Calculated properties

At the r2SCAN meta-GGA level, Sr5Sn2 (C2/c) shows a mean Bader atomic volume of strontium of 27.5 Å3 and a mean Bader atomic volume of tin of 70.9 Å3.

According to r2SCAN+rVV10, C8H10N4O4S (P-1) has a mean Bader atomic volume of carbon of 9.0 Å3, a mean Bader atomic volume of hydrogen of 3.6 Å3, a mean Bader atomic volume of oxygen of 16.7 Å3, a mean Bader atomic volume of nitrogen of 11.7 Å3 and a mean Bader atomic volume of sulfur of 30.4 Å3.

At the r2SCAN+rVV10 level, platinum tetrafluoride (PtF4) (P2/c) shows a mean Bader atomic volume of platinum of 12.6 Å3 and a mean Bader atomic volume of fluorine of 13.5 Å3.

According to r2SCAN+rVV10, GaY6Te3Se2 (C2/m) has a mean Bader atomic volume of yttrium of 16.8 Å3, a mean Bader atomic volume of gallium of 35.0 Å3, a mean Bader atomic volume of tellurium of 40.0 Å3 and a mean Bader atomic volume of selenium of 32.5 Å3.

At the r2SCAN meta-GGA level, Ca2MnPt4Si3 (P-4m2) shows a mean Bader atomic volume of calcium of 12.9 Å3, a mean Bader atomic volume of manganese of 12.2 Å3, a mean Bader atomic volume of platinum of 25.1 Å3 and a mean Bader atomic volume of silicon of 12.9 Å3.

According to r2SCAN+rVV10, gold(I) cyanide (AuCN) (P6mm) has a mean Bader atomic volume of gold of 22.6 Å3, a mean Bader atomic volume of carbon of 9.7 Å3 and a mean Bader atomic volume of nitrogen of 16.3 Å3.

According to r2SCAN+rVV10, AuBa8Sb5 (I-4) has a mean Bader atomic volume of barium of 30.6 Å3, a mean Bader atomic volume of gold of 45.9 Å3 and a mean Bader atomic volume of antimony of 54.5 Å3.

According to r2SCAN+rVV10, C19H11NO2 (Pc) has a mean Bader atomic volume of carbon of 10.2 Å3, a mean Bader atomic volume of hydrogen of 6.5 Å3, a mean Bader atomic volume of oxygen of 14.7 Å3 and a mean Bader atomic volume of nitrogen of 22.1 Å3.

According to r2SCAN+rVV10, BiAuPtBaSb (P21/m) has a mean Bader atomic volume of barium of 26.4 Å3, a mean Bader atomic volume of platinum of 26.9 Å3, a mean Bader atomic volume of gold of 25.5 Å3, a mean Bader atomic volume of bismuth of 25.7 Å3 and a mean Bader atomic volume of antimony of 25.4 Å3.

According to r2SCAN+rVV10, Bi5Ti3K (P6/mmm) has a mean Bader atomic volume of potassium of 24.3 Å3, a mean Bader atomic volume of titanium of 12.8 Å3 and a mean Bader atomic volume of bismuth of 39.8 Å3.

At the r2SCAN meta-GGA level, Co2ZrSc (P4/mmm) shows a mean Bader atomic volume of scandium of 11.0 Å3, a mean Bader atomic volume of zirconium of 14.1 Å3 and a mean Bader atomic volume of cobalt of 19.6 Å3.

According to r2SCAN meta-GGA, Ni2Fe (Cmcm) has a mean Bader atomic volume of iron of 10.4 Å3 and a mean Bader atomic volume of nickel of 11.3 Å3.

According to r2SCAN meta-GGA, Cu6Pt5Pd (P2/m) has a mean Bader atomic volume of palladium of 14.9 Å3, a mean Bader atomic volume of platinum of 17.0 Å3 and a mean Bader atomic volume of copper of 10.2 Å3.

At the r2SCAN meta-GGA level, GaPd6Se2 (I4mm) shows a mean Bader atomic volume of palladium of 16.3 Å3, a mean Bader atomic volume of gallium of 11.9 Å3 and a mean Bader atomic volume of selenium of 22.0 Å3.

At the r2SCAN meta-GGA level, SnGa7In12 (R-3) shows a mean Bader atomic volume of indium of 25.0 Å3, a mean Bader atomic volume of gallium of 22.2 Å3 and a mean Bader atomic volume of tin of 26.1 Å3.

At the r2SCAN meta-GGA level, Ga3Ir2Mg (Cmmm) shows a mean Bader atomic volume of magnesium of 6.9 Å3, a mean Bader atomic volume of iridium of 26.0 Å3 and a mean Bader atomic volume of gallium of 15.9 Å3.

According to r2SCAN meta-GGA, Zr2CrSe4 (C2/m) has a mean Bader atomic volume of chromium of 12.2 Å3, a mean Bader atomic volume of zirconium of 14.1 Å3 and a mean Bader atomic volume of selenium of 28.7 Å3.

At the r2SCAN+rVV10 level, Cu2BaTe2 (Pnma) shows a mean Bader atomic volume of barium of 26.8 Å3, a mean Bader atomic volume of copper of 16.0 Å3 and a mean Bader atomic volume of tellurium of 34.0 Å3.

At the r2SCAN meta-GGA level, TiIrPdZn (I-4m2) shows a mean Bader atomic volume of titanium of 9.0 Å3, a mean Bader atomic volume of iridium of 20.4 Å3, a mean Bader atomic volume of palladium of 16.7 Å3 and a mean Bader atomic volume of zinc of 11.2 Å3.

At the r2SCAN meta-GGA level, Ir2TaScLa (I-4m2) shows a mean Bader atomic volume of lanthanum of 22.5 Å3, a mean Bader atomic volume of scandium of 10.6 Å3, a mean Bader atomic volume of tantalum of 17.2 Å3 and a mean Bader atomic volume of iridium of 28.5 Å3.

At the r2SCAN meta-GGA level, In3Au2Y2 (C2/m) shows a mean Bader atomic volume of yttrium of 16.9 Å3, a mean Bader atomic volume of gold of 28.1 Å3 and a mean Bader atomic volume of indium of 24.2 Å3.

According to r2SCAN meta-GGA, Bi3TlLi2S6 (C2/m) has a mean Bader atomic volume of lithium of 4.3 Å3, a mean Bader atomic volume of thallium of 27.3 Å3, a mean Bader atomic volume of bismuth of 22.5 Å3 and a mean Bader atomic volume of sulfur of 31.4 Å3.

At the r2SCAN meta-GGA level, BeMo3TaB3 (Amm2) shows a mean Bader atomic volume of tantalum of 11.9 Å3, a mean Bader atomic volume of molybdenum of 14.2 Å3, a mean Bader atomic volume of beryllium of 2.8 Å3 and a mean Bader atomic volume of boron of 9.6 Å3.

According to r2SCAN+U, VRaF6 (C2/m) has a mean Bader atomic volume of radium of 26.4 Å3, a mean Bader atomic volume of vanadium of 6.4 Å3 and a mean Bader atomic volume of fluorine of 14.4 Å3.